Relaxed structures from a DFT study of Ni at the coincidence interface of Ru(0001) with N-terminated WC-type TaN(0001)

They can include metastable forms and reference structures, such as a clean host or a free molecule. Learned potentials proposed many of the starting structures, and made any amorphous part.

A slab (N52NiRu95Ta39, net moment 1.5 μB), relaxed in r2SCAN with the first 42 atoms held:
187
Lattice="10.8172 0 0 -5.4086 9.368 0 0 0 33.39" pbc="T T F"
Ta 4.583 0.255 13.347
Ta -0.413 1.661 13.347
Ta 8.302 3.828 13.335
Ta 3.303 5.285 13.347
Ta 6.23 6.021 13.335
Ta -1.652 6.719 13.335
Ta 7.492 0.954 13.354
Ta 2.491 2.4 13.387
Ta 5.381 3.136 13.359
Ta 0.409 4.535 13.359
Ta 1.243 7.454 13.354
Ta 4.147 8.16 13.354
Ta -3.725 8.898 13.359
N -2.918 5.523 14.436
N 7.064 2.662 14.49
N -0.89 3.343 14.483
N 4.998 4.857 14.483
N -0.022 6.229 14.49
N 5.84 7.677 14.49
N -2.044 8.369 14.483
N 9.161 0.468 14.593
N 1.214 1.15 14.598
N 4.213 1.919 14.598
N 2.047 4.132 14.598
N 2.891 6.958 14.593
N 0.83 9.143 14.593
Ru 2.39 0.808 16.337
Ru 5.179 0.779 16.27
Ru 7.926 0.835 16.33
Ru -0.256 0.883 16.27
Ru 3.921 3.108 16.337
Ru 1.163 3.284 16.337
Ru 2.551 5.538 16.27
Ru 3.827 7.844 16.33
Ru 1.129 7.889 16.33
Ru 6.608 3.131 16.376
Ru -1.511 3.24 16.385
Ru 5.219 5.446 16.385
Ru -2.918 5.523 16.42
Ru -0.2 5.601 16.376
Ru -4.344 7.837 16.376
Ru -1.644 7.882 16.385
N 9.145 0.488 6.51
N 1.241 1.208 6.515
N 4.154 1.928 6.515
N 7.064 2.648 6.506
N -0.841 3.369 6.507
N 2.074 4.09 6.515
N 4.987 4.812 6.507
N -2.919 5.531 6.499
N -0.006 6.25 6.507
N 2.907 6.972 6.511
N 5.818 7.695 6.507
N -2.087 8.412 6.507
N 0.825 9.133 6.511
Ta 4.567 0.24 7.512
Ta 7.479 0.962 7.509
Ta -0.422 1.685 7.512
Ta 2.49 2.402 7.523
Ta 5.399 3.124 7.512
Ta 8.312 3.844 7.501
Ta 0.411 4.561 7.512
Ta 3.324 5.283 7.512
Ta 6.235 6.008 7.501
Ta -1.67 6.725 7.501
Ta 1.243 7.444 7.509
Ta 4.155 8.17 7.509
Ta -3.749 8.891 7.512
N 9.148 0.476 9.092
N 1.248 1.2 9.099
N 4.151 1.922 9.1
N 7.063 2.636 9.089
N -0.833 3.355 9.09
N 2.074 4.076 9.1
N 4.981 4.8 9.09
N -2.918 5.522 9.081
N 0 6.241 9.089
N 2.905 6.963 9.092
N 5.819 7.689 9.089
N -2.083 8.41 9.09
N 0.828 9.126 9.092
Ta 4.573 0.242 10.469
Ta 7.484 0.959 10.468
Ta -0.419 1.676 10.469
Ta 2.491 2.4 10.486
Ta 5.4 3.123 10.469
Ta 8.315 3.838 10.456
Ta 0.411 4.558 10.469
Ta 3.319 5.282 10.469
Ta 6.233 6.005 10.456
Ta -1.667 6.724 10.456
Ta 1.243 7.445 10.468
Ta 4.155 8.164 10.467
Ta -3.746 8.887 10.469
N -2.918 5.523 11.846
N 9.152 0.469 11.89
N 1.253 1.196 11.896
N 4.152 1.929 11.896
N 7.067 2.638 11.869
N -0.836 3.344 11.866
N 2.067 4.074 11.896
N 4.972 4.809 11.866
N -0.003 6.244 11.869
N 2.897 6.965 11.89
N 5.817 7.686 11.869
N -2.072 8.415 11.866
N 0.832 9.134 11.89
Ru 1.137 1.635 18.407
Ru 3.831 1.612 18.404
Ru 6.527 1.604 18.415
Ru 9.247 1.62 18.406
Ru -0.2 3.957 18.439
Ru 2.506 3.954 18.403
Ru 5.184 3.953 18.439
Ru 1.162 6.295 18.411
Ru 3.846 6.307 18.409
Ru -0.213 8.642 18.406
Ru 2.491 8.645 18.39
Ru -2.921 8.66 18.439
Ru 5.19 8.671 18.411
Ru 7.893 3.96 18.451
Ru -1.562 6.298 18.452
Ru 6.549 6.31 18.452
Ru -0.215 0.849 20.542
Ru 5.184 0.829 20.545
Ru 7.896 0.84 20.53
Ru 2.498 5.516 20.544
Ru 1.139 7.861 20.528
Ru 3.846 7.865 20.53
Ru 2.486 0.839 20.568
Ru -1.566 3.186 20.556
Ru 1.147 3.189 20.568
Ru 3.844 3.17 20.573
Ru 6.551 3.178 20.561
Ru -2.919 5.522 20.572
Ru -0.21 5.527 20.558
Ru 5.203 5.518 20.561
Ru -4.276 7.864 20.558
Ru -1.57 7.861 20.557
Ru 1.135 1.618 22.711
Ru 3.841 1.632 22.699
Ru 6.548 1.616 22.705
Ru 9.249 1.616 22.699
Ru -0.215 3.962 22.706
Ru 2.502 3.955 22.699
Ru 5.183 3.956 22.691
Ru 7.899 3.96 22.71
Ru -1.564 6.304 22.708
Ru 1.138 6.308 22.705
Ru 3.839 6.307 22.702
Ru 6.546 6.306 22.71
Ru -2.919 8.645 22.705
Ru -0.21 8.644 22.703
Ru 2.49 8.646 22.689
Ru 5.191 8.647 22.702
Ru -0.217 0.839 24.832
Ru 2.493 0.849 24.833
Ru 5.187 0.847 24.828
Ru 7.897 0.837 24.832
Ru -1.567 3.18 24.838
Ru 1.147 3.18 24.833
Ni 3.841 3.18 24.804
Ru 6.533 3.18 24.831
Ru -2.919 5.524 24.842
Ru -0.217 5.524 24.84
Ru 2.493 5.515 24.827
Ru 5.185 5.512 24.831
Ru -4.274 7.867 24.84
Ru -1.568 7.864 24.839
Ru 1.138 7.866 24.835
Ru 3.839 7.865 24.832
Ru 1.132 1.616 26.867
Ru 3.84 1.64 26.868
Ru 6.552 1.615 26.863
Ru 9.25 1.606 26.884
Ru -0.205 3.965 26.88
Ru 2.506 3.951 26.867
Ru 5.177 3.95 26.864
Ru 7.891 3.963 26.878
Ru -1.566 6.305 26.885
Ru 1.139 6.3 26.88
Ru 3.839 6.311 26.864
Ru 6.543 6.296 26.878
Ru -2.915 8.652 26.881
Ru -0.22 8.652 26.881
Ru 2.499 8.651 26.881
Ru 5.18 8.652 26.884

A slab (N52NiRu96Ta39), relaxed in r2SCAN with the first 42 atoms held:
188
Lattice="10.8172 0 0 -5.4086 9.368 0 0 0 33.39" pbc="T T F"
Ta 4.583 0.255 13.347
Ta -0.413 1.661 13.347
Ta 8.302 3.828 13.335
Ta 3.303 5.285 13.347
Ta 6.23 6.021 13.335
Ta -1.652 6.719 13.335
Ta 7.492 0.954 13.354
Ta 2.491 2.4 13.387
Ta 5.381 3.136 13.359
Ta 0.409 4.535 13.359
Ta 1.243 7.454 13.354
Ta 4.147 8.16 13.354
Ta -3.725 8.898 13.359
N -2.918 5.523 14.436
N 7.064 2.662 14.49
N -0.89 3.343 14.483
N 4.998 4.857 14.483
N -0.022 6.229 14.49
N 5.84 7.677 14.49
N -2.044 8.369 14.483
N 9.161 0.468 14.593
N 1.214 1.15 14.598
N 4.213 1.919 14.598
N 2.047 4.132 14.598
N 2.891 6.958 14.593
N 0.83 9.143 14.593
Ru 2.39 0.808 16.337
Ru 5.179 0.779 16.27
Ru 7.926 0.835 16.33
Ru -0.256 0.883 16.27
Ru 3.921 3.108 16.337
Ru 1.163 3.284 16.337
Ru 2.551 5.538 16.27
Ru 3.827 7.844 16.33
Ru 1.129 7.889 16.33
Ru 6.608 3.131 16.376
Ru -1.511 3.24 16.385
Ru 5.219 5.446 16.385
Ru -2.918 5.523 16.42
Ru -0.2 5.601 16.376
Ru -4.344 7.837 16.376
Ru -1.644 7.882 16.385
Ni 10.809 0.004 5.715
N 9.141 0.478 6.46
N 1.238 1.209 6.466
N 4.143 1.906 6.504
N 7.08 2.646 6.494
N -0.85 3.389 6.51
N 2.042 4.103 6.498
N 4.978 4.823 6.496
N -2.893 5.546 6.481
N -0.007 6.246 6.488
N 2.892 6.949 6.513
N 5.824 7.689 6.456
N -2.064 8.405 6.509
N 0.825 9.093 6.493
Ta 4.581 0.273 7.52
Ta 7.451 0.963 7.504
Ta 2.504 2.426 7.516
Ta 5.396 3.119 7.524
Ta 8.276 3.835 7.506
Ta 0.407 4.555 7.492
Ta 3.348 5.252 7.519
Ta 6.247 5.98 7.495
Ta -1.673 6.727 7.476
Ta 1.248 7.443 7.485
Ta -0.441 1.722 7.559
Ta 4.13 8.132 7.555
Ta -3.707 8.887 7.557
N 9.155 0.476 9.073
N 1.242 1.195 9.081
N 4.153 1.925 9.105
N 7.061 2.635 9.094
N -0.833 3.346 9.102
N 2.089 4.065 9.1
N 4.984 4.798 9.096
N -2.936 5.515 9.079
N -0.001 6.24 9.079
N 2.914 6.969 9.102
N 5.816 7.695 9.07
N -2.092 8.415 9.099
N 0.831 9.146 9.092
Ta -1.669 6.723 10.45
Ta 4.572 0.243 10.47
Ta 7.486 0.96 10.464
Ta -0.418 1.675 10.475
Ta 2.491 2.398 10.482
Ta 5.4 3.123 10.472
Ta 8.314 3.838 10.457
Ta 0.413 4.557 10.464
Ta 3.32 5.282 10.47
Ta 6.232 6.006 10.453
Ta 1.242 7.447 10.462
Ta 4.155 8.166 10.473
Ta -3.748 8.887 10.474
N -2.918 5.525 11.844
N 9.152 0.47 11.891
N 1.253 1.196 11.896
N 4.151 1.929 11.896
N 7.069 2.637 11.869
N -0.835 3.347 11.867
N 2.066 4.073 11.894
N 4.971 4.811 11.866
N -0.003 6.245 11.865
N 2.894 6.965 11.89
N 5.817 7.686 11.87
N -2.07 8.412 11.866
N 0.833 9.133 11.888
Ru 1.137 1.635 18.403
Ru 3.831 1.611 18.403
Ru 6.528 1.604 18.411
Ru 9.248 1.62 18.406
Ru -0.2 3.958 18.439
Ru 2.505 3.955 18.403
Ru 5.186 3.952 18.439
Ru 1.162 6.294 18.411
Ru 3.846 6.306 18.406
Ru -0.213 8.642 18.406
Ru 2.491 8.645 18.39
Ru -2.921 8.659 18.439
Ru 5.191 8.67 18.411
Ru 7.893 3.961 18.452
Ru -1.561 6.298 18.452
Ru 6.55 6.31 18.452
Ru -0.214 0.848 20.541
Ru 5.188 0.831 20.542
Ru 7.898 0.839 20.529
Ru 2.501 5.518 20.542
Ru 1.14 7.86 20.529
Ru 3.847 7.865 20.53
Ru 2.483 0.841 20.565
Ru -1.565 3.186 20.558
Ru 1.147 3.185 20.566
Ru 3.845 3.17 20.565
Ru 6.552 3.174 20.559
Ru -2.917 5.522 20.572
Ru -0.209 5.527 20.559
Ru 5.201 5.519 20.559
Ru -4.275 7.864 20.559
Ru -1.569 7.86 20.558
Ru 1.138 1.618 22.712
Ru 3.845 1.618 22.712
Ru 6.549 1.616 22.706
Ru 9.251 1.615 22.702
Ru -0.212 3.96 22.706
Ru 2.491 3.963 22.712
Ru 5.195 3.96 22.706
Ru 7.899 3.959 22.71
Ru -1.563 6.304 22.711
Ru 1.142 6.306 22.706
Ru 3.841 6.306 22.702
Ru 6.546 6.305 22.71
Ru -2.917 8.646 22.706
Ru -0.209 8.646 22.703
Ru 2.491 8.645 22.693
Ru 5.192 8.646 22.706
Ru -0.215 0.838 24.835
Ru 2.49 0.838 24.841
Ru 5.195 0.837 24.835
Ru 7.9 0.836 24.835
Ru -1.565 3.179 24.837
Ru 1.139 3.18 24.84
Ru 3.842 3.179 24.84
Ru 6.546 3.179 24.839
Ru -2.918 5.522 24.841
Ru -0.212 5.522 24.839
Ru 2.49 5.523 24.835
Ru 5.193 5.521 24.837
Ru -4.271 7.865 24.839
Ru -1.566 7.866 24.838
Ru 1.14 7.865 24.835
Ru 3.841 7.864 24.835
Ru 1.141 1.62 26.887
Ru 3.843 1.62 26.887
Ru 6.55 1.617 26.884
Ru 9.252 1.617 26.884
Ru -0.211 3.962 26.883
Ru 2.491 3.96 26.887
Ru 5.195 3.959 26.883
Ru 7.901 3.959 26.881
Ru -1.563 6.304 26.881
Ru 1.14 6.306 26.884
Ru 3.843 6.303 26.884
Ru 6.546 6.303 26.881
Ru -2.919 8.647 26.884
Ru -0.212 8.645 26.884
Ru 2.491 8.645 26.881
Ru 5.193 8.644 26.884

A slab (N52NiRu96Ta39, net moment 0.3 μB), relaxed in r2SCAN with the first 42 atoms held:
188
Lattice="10.8172 0 0 -5.4086 9.368 0 0 0 33.39" pbc="T T F"
Ta 4.583 0.255 13.347
Ta -0.413 1.661 13.347
Ta 8.302 3.828 13.335
Ta 3.303 5.285 13.347
Ta 6.23 6.021 13.335
Ta -1.652 6.719 13.335
Ta 7.492 0.954 13.354
Ta 2.491 2.4 13.387
Ta 5.381 3.136 13.359
Ta 0.409 4.535 13.359
Ta 1.243 7.454 13.354
Ta 4.147 8.16 13.354
Ta -3.725 8.898 13.359
N -2.918 5.523 14.436
N 7.064 2.662 14.49
N -0.89 3.343 14.483
N 4.998 4.857 14.483
N -0.022 6.229 14.49
N 5.84 7.677 14.49
N -2.044 8.369 14.483
N 9.161 0.468 14.593
N 1.214 1.15 14.598
N 4.213 1.919 14.598
N 2.047 4.132 14.598
N 2.891 6.958 14.593
N 0.83 9.143 14.593
Ru 2.39 0.808 16.337
Ru 5.179 0.779 16.27
Ru 7.926 0.835 16.33
Ru -0.256 0.883 16.27
Ru 3.921 3.108 16.337
Ru 1.163 3.284 16.337
Ru 2.551 5.538 16.27
Ru 3.827 7.844 16.33
Ru 1.129 7.889 16.33
Ru 6.608 3.131 16.376
Ru -1.511 3.24 16.385
Ru 5.219 5.446 16.385
Ru -2.918 5.523 16.42
Ru -0.2 5.601 16.376
Ru -4.344 7.837 16.376
Ru -1.644 7.882 16.385
N 9.145 0.488 6.51
N 1.241 1.208 6.515
N 4.154 1.928 6.515
N 7.064 2.648 6.507
N -0.841 3.37 6.507
N 2.074 4.09 6.515
N 4.987 4.812 6.507
N -2.919 5.531 6.499
N -0.006 6.25 6.507
N 2.907 6.973 6.511
N 5.818 7.695 6.507
N -2.087 8.412 6.507
N 0.825 9.133 6.511
Ta 4.567 0.24 7.512
Ta 7.479 0.962 7.509
Ta -0.422 1.685 7.512
Ta 2.49 2.402 7.523
Ta 5.399 3.123 7.512
Ta 8.312 3.844 7.501
Ta 0.411 4.561 7.512
Ta 3.324 5.283 7.512
Ta 6.235 6.008 7.501
Ta -1.67 6.725 7.501
Ta 1.243 7.444 7.509
Ta 4.155 8.17 7.509
Ta -3.749 8.891 7.512
N 9.148 0.476 9.092
N 1.248 1.2 9.099
N 4.152 1.922 9.1
N 7.063 2.636 9.089
N -0.834 3.356 9.09
N 2.074 4.076 9.1
N 4.981 4.8 9.09
N -2.918 5.522 9.081
N 0 6.241 9.089
N 2.905 6.964 9.092
N 5.819 7.689 9.089
N -2.083 8.41 9.09
N 0.828 9.126 9.092
Ta 4.573 0.242 10.469
Ta 7.484 0.959 10.468
Ta -0.419 1.676 10.469
Ta 2.491 2.4 10.486
Ta 5.4 3.123 10.469
Ta 8.315 3.838 10.456
Ta 0.411 4.558 10.469
Ta 3.319 5.282 10.469
Ta 6.233 6.005 10.456
Ta -1.667 6.724 10.456
Ta 1.242 7.445 10.468
Ta 4.155 8.164 10.467
Ta -3.746 8.887 10.469
N -2.918 5.523 11.846
N 9.152 0.469 11.89
N 1.253 1.197 11.896
N 4.152 1.93 11.896
N 7.067 2.638 11.869
N -0.836 3.344 11.866
N 2.067 4.074 11.896
N 4.972 4.809 11.866
N -0.003 6.244 11.869
N 2.897 6.965 11.89
N 5.817 7.686 11.869
N -2.072 8.415 11.866
N 0.832 9.134 11.89
Ru 1.137 1.636 18.403
Ru 3.831 1.612 18.403
Ru 6.527 1.605 18.412
Ru 9.249 1.621 18.407
Ru -0.2 3.958 18.44
Ru 2.505 3.956 18.401
Ru 5.185 3.952 18.439
Ru 1.162 6.295 18.411
Ru 3.845 6.307 18.406
Ru -0.213 8.642 18.406
Ru 2.49 8.645 18.391
Ru -2.922 8.659 18.439
Ru 5.19 8.671 18.41
Ru 7.893 3.961 18.452
Ru -1.561 6.298 18.451
Ru 6.549 6.31 18.451
Ru -0.216 0.849 20.542
Ru 5.188 0.833 20.542
Ru 7.897 0.84 20.529
Ru 2.5 5.52 20.541
Ru 1.139 7.861 20.53
Ru 3.844 7.867 20.53
Ru 2.482 0.842 20.563
Ru -1.566 3.184 20.559
Ru 1.145 3.185 20.565
Ru 3.845 3.17 20.565
Ru 6.55 3.174 20.559
Ru -2.918 5.523 20.57
Ru -0.21 5.528 20.557
Ru 5.2 5.519 20.557
Ru -4.276 7.864 20.557
Ru -1.571 7.861 20.556
Ru 1.136 1.62 22.713
Ru 3.843 1.62 22.713
Ru 6.548 1.617 22.716
Ru 9.248 1.616 22.713
Ru -0.213 3.962 22.706
Ru 2.49 3.964 22.709
Ru 5.193 3.961 22.706
Ru 7.898 3.961 22.704
Ru -1.566 6.306 22.707
Ru 1.141 6.307 22.707
Ru 3.838 6.307 22.703
Ru 6.546 6.307 22.707
Ru -2.919 8.646 22.702
Ru -0.211 8.648 22.696
Ru 2.49 8.647 22.704
Ru 5.191 8.647 22.699
Ru -0.212 0.837 24.828
Ru 2.488 0.839 24.837
Ru 5.189 0.838 24.828
Ru -1.565 3.185 24.83
Ru 1.137 3.182 24.838
Ru 3.84 3.18 24.839
Ru 6.543 3.185 24.832
Ru -2.92 5.527 24.846
Ru -0.215 5.524 24.836
Ru 2.489 5.523 24.833
Ru 5.192 5.522 24.834
Ru -4.271 7.865 24.843
Ru -1.571 7.865 24.842
Ru 1.134 7.863 24.827
Ru 3.843 7.861 24.828
Ru 7.898 0.838 24.855
Ru 1.116 1.624 26.888
Ru 3.862 1.623 26.887
Ru 6.461 1.668 26.912
Ru 9.337 1.67 26.91
Ru -0.223 3.943 26.884
Ru 5.2 3.941 26.884
Ru 2.489 3.962 26.879
Ru 7.899 3.966 26.885
Ru -1.565 6.305 26.884
Ru 1.151 6.325 26.884
Ru 3.828 6.321 26.884
Ru 6.543 6.304 26.883
Ru 2.488 8.547 26.909
Ru -2.92 8.649 26.886
Ru -0.219 8.644 26.888
Ru 5.195 8.644 26.887
Ni 7.901 0.836 28.608
